At the HSE06 level, S on O's site next to Sc on Hf's site in monoclinic HfO2 (space group P21/c) (charge 0, spin 1/2, on the O site with 3 Hf at a mean 2.08 Å, about C1 symmetry, nucleus: O with 4 Hf at 2.15 to 2.26 Å, 2.84 Å from the atom with the most spin) (remark: this charge is never the stable one) shows a principal component of A(¹⁷O) with the smallest absolute value of -9.54 MHz, a ¹⁷O principal hyperfine coupling constant (middle by magnitude) of -9.59 MHz, a ¹⁷O A-tensor eigenvalue of largest magnitude of -30.3 MHz and an A$_{iso}$^core(¹⁷O) of 5.58 MHz.

At the r2SCAN with half a core hole level, an O atom (neighbours Zn at 1.96 Å (which has 4 O), Zn at 1.97 Å (4 O), Zn at 2.02 Å (4 O), Zn at 2.07 Å (4 O)) in amorphous gallium zinc oxide with an atomic Ga:Zn ratio of 1:5 (pristine structure from quench run 4, 1 eV line broadening, absolute energy scale set by the measured peak of ZnO) (remark: such values missed their lab check; a learned potential made the glass) shows an O K-edge absorption onset at a cross section of 0.25 Mb of 532.18 eV, an O K-edge XAS centroid (528–548 eV) of 538.64 eV, a location of the 1st of 3 maxima in the O K-edge absorption cross-section of 535.2 eV, an energy of the 2nd of 3 peaks in the O K-edge XANES of 537.0 eV and a photon energy at the 3rd of 3 O K-edge absorption maxima of 542.0 eV.

According to PBEsol on HSE06 geometries, Cd on the Sn site (CdSn) in rutile SnO$_{2}$ (charge -1, spin 1/2, about C2h symmetry, nucleus: Sn with 6 O at 1.99 to 2.08 Å, 2.04 Å from the atom with the most spin, mean of 2 alike) has a spin density integrated over the atom's Voronoi cell of -0.001 electrons.

At the HSE06 level, Zn_Hf near the a-HfO$_{2}$/a-InGaZn$_{4}$O$_{7}$ interface (1.0 Å from interface 2 into the amorphous HfO$_{2}$ layer, 7 O neighbours, Fermi level at the valence-band maximum of amorphous InGaZn$_{4}$O$_{7}$, elemental references hcp Zn and hcp Hf) (remark: one site in one model; not converged with the cell's size; a hybrid's energy for a metal is a doubtful reference; not checked against measurements) shows a ΔE$_{f}$, charge state -2 of 13.02 eV.

According to harmonic transition-state theory on rev-vdW-DF2, Ni(CH$_{2}$CHCH$_{2}$)$_{2}$(ads) → Ni(CH$_{2}$CHCH$_{2}$)(CH$_{2}$CCH$_{2}$)(ads) + H(ads) on Ni-terminated δ-Ni$_{2}$Si(100) (axes b < a < c) (remark: this method missed its lab check on barriers) has a log₁₀ of the forward rate constant k$_{f}$ (s⁻¹) at 200 °C of 3.8, a log₁₀ of the forward rate constant k$_{f}$ (s⁻¹) at 300 °C of 5.4 and a log₁₀ of the forward rate constant k$_{f}$ (s⁻¹) at 400 °C of 6.5.

According to r2SCAN+rVV10, a rearranged form of bare monoclinic ZrO2(001), after replacing 2.8 O per nm² by 2 F each (1.07 nm² cell) has a ⟨q$_{Bader}$⟩, added F, CN_Zr = 2 of -0.77 e and a d(F-Zr), mean for added F bonded to 2 Zr of 2.148 Å.

According to PBE0-D3(BJ)/SMD//B3LYP-D4, the wet-etch step in which aqueous OH⁻ and N(CH$_{3}$)$_{4}$⁺ together break the Si-Ge bond of the SiGe model Si(GeH$_{3}$)$_{2}$(OH)-GeH$_{3}$ (1 M pre-complexed etchant, +3 explicit H2O, associative route) (remark: this method missed its lab check; ωB97M-V's barriers for Ge and SiGe are far above those from measured etch rates) has a Δ‡G at 25 °C (greatest increase from the reactants or any preceding local minimum) of 61.9 kJ mol⁻¹ and a per-bond log10 TST rate (rate in s⁻¹) for 1 M preassociated etchant at T = 25 °C of 1.9.

At the HSE06 level, Zn on the Hf site (ZnHf) in HfZrO$_{4}$ (space group Pc) (total spin moment of 0 μB in the 0 charge state and 1 μB in the -1 charge state) (remark: one charge is never the lowest (negative U); one vibration describes it poorly; from an extrapolated curve; such values missed their lab check) shows a dimensionless Huang–Rhys coupling constant S for the defect relaxing in charge state 0 from its charge -1 geometry of 39 and a dimensionless Huang–Rhys coupling constant S for the defect relaxing in charge state -1 from its charge 0 geometry of 130.

At the r2SCAN+rVV10 on rev-vdW-DF2 geometries level, an ordered monolayer of the amine C10H6F17N (R-NH2 → RNH2*, R = 1H,1H,2H,2H-perfluorodecyl) on bare CoSi2(111), ending in a Si-Co-Si trilayer (1-molecule cell, 2.73 molecules/nm²) (remark: this kind of calculation missed its lab check; such changes were mostly too negative) shows a work function shift relative to the uncoated surface of -1.61 eV.

According to r2SCAN-D4//ωB97X-D3(BJ), the gas-phase ion-pair formation e⁻ + V(NtBu)F3 → V(NtBu)F2⁺ + F⁻ + e⁻ (remark: not checked against measurements) has a thermochemical reaction threshold ΔE(0 K) of 10.47 eV.

According to LAK on r2SCAN+rVV10 geometries, 2H-WSe$_{2}$ (P63/mmc) with a substitutional Br_Se density of 6.7×10²⁰ cm⁻³ (2.08% of the Se sublattice) (layered bulk, neutral dopants in a periodic supercell, undoped r2SCAN+rVV10 lattice parameters, without SOC) (remark: not checked against measurements; one dopant per cell can't show mixed charge states) has a free-electron-to-donor ratio n/N$_{D}$ of 1.

According to rev-vdW-DF2, the reaction cyclo[CCCH2CH2CCCHCH]* → cyclo[CCCH2CHCCCHCH]* + H* on Ir(100) has a r(C···H) of the scissile bond in the transition structure of 1.35 Å, a transition-state imaginary-mode wavenumber with immobile slab atoms, sign dropped of 638 cm^-1, a q$_{Bader}$(ads) at the TS of -0.65 e and an E$_{ZPE}$(TS) − E$_{ZPE}$(IS) of -0.17 eV.

According to HSE06-D3(BJ)//r2SCAN+rVV10, the etch step *Al + *OH + HI(g) → *Al-I + H2O(g) (HI turning OH into H2O) on amorphous Al$_{2}$O$_{3}$ surface with 7.2 OH nm⁻² (in-plane supercell area: 1.11 nm2) (remark: not checked against measurements; a higher saddle may lie on the way; a lower path may exist; one patch of a glass that a learned potential made; other bonds change too; the saddle covers only a later part of the step; the surface is metastable, as it has a lower form) has an E$_{a}$ from the initial state of the path of 0.02 eV and a transition state energy with respect to the separated reactants of -0.84 eV.

According to r2SCAN+rVV10 with HSE06 band edges, an interstitial Pt atom (Pt$_{\mathrm{i}}$) in 2H-MoTe$_{2}$ (space group P6$_{3}$/mmc) (under the most favourable growth conditions for the dopant, Δμ_Pt = -0.57 eV relative to the elemental phase) (remark: a lower state may be missing; not checked against measurements) has an E$_{f}$(q = 0, E$_{F}$ = E$_{VBM}$) of 1.70 eV, an E$_{f}$(q = -2, E$_{F}$ = E$_{VBM}$) of 4.76 eV and a formation energy with the Fermi level at midgap of 1.70 eV.

According to r2SCAN, interstitial B at the Σ5 (310)[001] symmetric tilt grain boundary in θ-CuAl2 (1.1 solute atoms per nm²) (remark: may include another fault beside the boundary) has a shortest B–Al interatomic distance of 2.11 Å, a shortest B–Cu interatomic distance of 2.21 Å and an expansion normal to the boundary relative to the clean boundary of 0.06 Å.

At the rev-vdW-DF2//r2SCAN+rVV10 level, the reaction W(CO)6 → W(CO)5* + CO* (dissociative adsorption) on unpassivated Pt(111) surface (1.07 nm² simulation cell) (remark: not checked against measurements; its electronic state is in doubt) shows an adsorption energy before reaction (negative if bound) of -2.11 eV, an energy of the product relative to the separated reactants of -3.12 eV and an energy of reaction from isolated reactants to product, at the best site identified of -3.30 eV.